## tetragonal Hf2SiGeO8 in P-4m2, tetragonal
PBEsol results
remark: doubtful: it includes the strain energy of another functional's geometry
energy of mixing from HfSiO4 and HfGeO4 in the F-43m structure: 2.510 meV/atom